First-principles data

compound; symmetry; case; theory; result
Al2 La1 O6 Y1; #44; +0.5% (001) biaxial strain; GGA-PBE; "energy relative to the unstrained cell 0.513 meV/atom; mean in-plane stress, positive in tension 1.795 GPa"
ordered ZnS0.5Se0.5; #160; -1.2% uniaxial strain parallel to [0001]; GGA-PBEsol; "energy relative to the unstrained cell 1.093 meV/atom; uniaxial stress, positive in tension -1.309 GPa"